At the r2SCAN+rVV10 level, a single Ru adatom at the triangular-microfacet B-type step edge of Ru(0001), Al-substituted at every third edge site (remark: this method missed its lab check on metal adatoms; the program warned about an electronic state; functionals disagree on its spin; the slab's magnetism may be an artefact; the added element's arrangement is assumed) shows a ΔE_ads at the bottom of the step, from the free atom (negative for exothermic adsorption) of -5.801 eV. According to r2SCAN+rVV10, a single Cu adatom at an Ag-substituted B-type step of Cu(111), with every second edge atom replaced by Ag (remark: this method missed its lab check on metal adatoms; the adatom is metastable, as it's lower once it enters or rearranges the surface; the added element's arrangement is assumed) has a ΔE_ads at the bottom of the step, from the free atom (negative for exothermic adsorption) of -3.803 eV.